| Crystal | Space group | System | Method | Result |
|---|---|---|---|---|
| orthorhombic Ti$_{21}$Ge$_{11}$ | Amm2, no. 38 | neutral titanium vacancy | r²SCAN | ΔM$_{tot}$ per vacancy 1.42 μ_B |
| tetragonal ScTiRh$_2$SbTe | P-4m2, no. 115 | (1 1 0)-oriented surface | r²SCAN | surface energy 1.41 J/m2 |
| trigonal CuBe$_2$AlO$_4$ | P-3m1, no. 164 | (01-13)-oriented surface | r²SCAN | surface energy 1.66 J/m2 |
| Tl2Ir2O7 | Imma | - | r²SCAN | calculated bandgap energy 0.00 eV |
| triclinic ZrTiMo$_2$O$_{10}$ | P-1, no. 2 | (0 0 1)-oriented surface | band alignment in G0W0 (on r2SCAN's bands) | IP (G0W0) 9.93 eV; E$_{vac}$ − E$_{CBM}$ (G0W0, most stable face) 6.08 eV |
| hexagonal Sc$_2$MgC | P6$_3$/mmc, no. 194 | - | r²SCAN | heat of formation -0.44 eV/atom |
| cubic Cu$_2$NiAl | F-43m, no. 216 | - | r²SCAN | bulk modulus K 169 GPa |
| rhombohedral Si$_2$AsH$_4$ | R-3, no. 148 | (01-12)-oriented surface | r²SCAN | surface energy 0.10 J/m2 |
| orthorhombic KC$_2$As | Cmcm, no. 63 | - | r²SCAN | modulus of rigidity 33 GPa; elastic modulus (E) 82 GPa |
| hexagonal Pt$_3$Hg$_2$Ga | P6/mmm, no. 191 | - | r²SCAN | modulus of rigidity 44 GPa; elastic modulus (E) 120 GPa |
| monoclinic Rb$_3$BaSrTaO$_6$ | C2, no. 5 | - | r²SCAN | D$_{calc}$ 5.76 g/cm³; energy relative to competing phases 28 meV/atom; cohesive energy per atom 5.13 eV/atom |
| monoclinic V$_5$O$_{12}$ | P2$_1$/c, no. 14 | - | r2SCAN+U | volume expansion upon Li insertion -0.8 %; average Li insertion potential vs. Li metal 3.66 V; E$_{hull}$ of the Li-filled phase (that phase excluded from the hull) 23 meV/atom; lithium atoms accommodated per host formula unit 1; mean binding energy of lithium atoms in the host's interstices 3.66 eV |
| hexagonal Lu$_4$Ni$_3$Si$_2$PI | P-6m2, no. 187 | - | r²SCAN | heat of formation -1.01 eV/atom |
| CuMg4O5 | C2/m | - | r2SCAN+U | average volume per atom 9.3 Å3/atom |
| monoclinic CsAg$_2$VSe$_2$S$_2$ | P2, no. 3 | - | G0W0 from r2SCAN (with r2SCAN's spin-orbit coupling added) | calculated G0W0+SOC direct band gap 2.18 eV; calculated difference between the direct and fundamental band gaps (G0W0+SOC) 0.25 eV |
| monoclinic BeAl$_2$SnN$_4$ | Cm, no. 8 | - | r²SCAN | net magnetization 0.00 Bohr magnetons per atom |
| monoclinic Li$_2$ZrSnS$_4$ | P2/c, no. 13 | (1 2 1)-oriented surface, slab: large | the study of adsorption in HSE06+D4 (starting from r2SCAN+D3's structures) | adsorption energy E$_{ads}$ of CO calculated using HSE06 with the D4 dispersion correction -0.61 eV |
| orthorhombic CaAlRhO$_4$ | Pnma, no. 62 | (1 0 1)-oriented surface | r²SCAN | surface energy 1.77 J/m2 |
| Ti6PdZn | Pm-3 | - | r2SCAN+rVV10 | heat of formation -0.23 eV/atom |
| orthorhombic PdSiSe | Pca2$_1$, no. 29 | - | r2SCAN+rVV10 | heat of formation -0.48 eV/atom |
| LiScU2O4Cl8 | P-1 | - | G0W0 from r2SCAN | calculated QP gap at the G0W0 level 4.97 eV |
| BaSrGe2 | Pmmn | (001) surface | r²SCAN | surface energy 0.27 J/m2 |
| triclinic SrCa$_{15}$LaCu$_{31}$O$_{64}$ | P1, no. 1 | - | r2SCAN+U | heat of formation -1.52 eV/atom |
| alpha-lanthanum sesquisulfide | - | - | r2SCAN+rVV10 | elongation of the Wulff polyhedron 1.01; degree of flatness of the equilibrium particle shape 1.05; area fraction of the dominant facet family in the Wulff shape 26 %; mean specific surface energy of the Wulff polyhedron 0.85 J/m2; formation energy at a particle size of 5 nm -2.361 eV/atom; Wulff shape sphericity Ψ 0.93 |